Calculations on Sr2YCu2GaO7 (No. 46) with r2SCAN yield a u_rms(Sr) along a at 298 K of 0.076 Å, a root-mean-square displacement of strontium atoms along b at 298 K of 0.093 Å, a root-mean-square displacement of strontium along the c axis at 298 K of 0.091 Å, a u_rms(Y) along a at 298 K of 0.071 Å, a root-mean-square displacement of yttrium atoms along b at 298 K of 0.068 Å and a root-mean-square displacement of yttrium along the c axis at 298 K of 0.067 Å. Calculations on yttrium orthoaluminate (YAlO3) (No. 167) with r2SCAN yield a root-mean-square displacement of yttrium along the c axis at 298 K of 0.091 Å, a u_rms of Y perpendicular to c at 298 K of 0.067 Å, a root-mean-square displacement of aluminum along the c axis at 298 K of 0.055 Å, a u_rms of Al perpendicular to c at 298 K of 0.055 Å, a root-mean-square displacement of oxygen along the c axis at 298 K of 0.089 Å and a u_rms of O perpendicular to c at 298 K of 0.076 Å. With r2SCAN, we obtain for scheelite-type rubidium perrhenate a root-mean-square displacement of rubidium along the c axis at 298 K of 0.143 Å, a u_rms of Rb perpendicular to c at 298 K of 0.154 Å, a root-mean-square displacement of rhenium along the c axis at 298 K of 0.140 Å, a u_rms of Re perpendicular to c at 298 K of 0.132 Å, a root-mean-square displacement of oxygen along the c axis at 298 K of 0.173 Å and a u_rms of O perpendicular to c at 298 K of 0.171 Å. Calculations on rutile-type ruthenium(IV) oxide with r2SCAN yield a root-mean-square displacement of ruthenium along the c axis at 298 K of 0.044 Å, a u_rms of Ru perpendicular to c at 298 K of 0.050 Å, a root-mean-square displacement of oxygen along the c axis at 298 K of 0.058 Å and a u_rms of O perpendicular to c at 298 K of 0.068 Å.